Calculated properties

Formula	Space group	Case	Functional	Remark	Result
Pb2BiPS6	C2/m	-	DFT (PBEsol)	doubtful: it includes the strain energy of another functional's geometry	formation energy -0.2 eV per atom
Na2AuP	Cmcm	-	r2SCAN meta-GGA	-	calculated energy band gap 0.5 eV
MoIr2B4	Immm	-	MACE-MPA-0 (machine-learned potential)	doubtful: it relaxed to a cell whose proportions differ from the given one's by over 8%	volume 10 Å³/atom
ordered Hg0.5Mg0.5Se	P3m1	at 1 GPa	PBE+SOC	-	calculated energy band gap 0.2 eV